Calculated properties

| compound | symmetry | functional | HSE06 rms displacement of Sr along one axis at 298 K [Å] | HSE06 Sr-projected mean phonon frequency [cm⁻¹] |
|---|---|---|---|---|
| Sr₆YRh(BO₃)₆ | R-3 | harmonic phonons in HSE06 (as a correction to r²SCAN's) | 0.087 | 133 |